Calculations on As1 Bi1 Se2 Zr2 (#8) with OFR2 (remark: doubtful: it includes the strain energy of another functional's geometry) yield an excess enthalpy over a mechanical mixture of Immm ZrAsSe and Immm ZrBiSe of -15.99 meV atom⁻¹.